DFT results

Crystal  Case  Method  Remark  Elastic stiffness coefficient c44 (Voigt notation) [GPa]  Elastic stiffness coefficient c55 (Voigt notation) [GPa]  Elastic stiffness coefficient c66 (Voigt notation) [GPa]
polar orthorhombic ZrO2 (space group Pca2_1) with 6.25% of the cations replaced by Lu and 6.25% by Nb  stress-free, one quasi-random Zr28Lu2Nb2O64 cell, single domain, axis 1 the long one and 3 along the polarization as counted from fluorite  r2SCAN+rVV10  not checked against measurements  86  87  124
Pca21-phase Hf0.5Zr0.5O2 with Nb on 12.5% and vacancies on 3.12% of the cation sites, the vacancies compensating the dopant charge  stress-free, one quasi-random Zr14Hf13Nb4O64 cell, single domain, axis 1 the long one and 3 along the polarization as counted from fluorite  hybrid DFT (HSE06)  not checked against measurements  81  71  113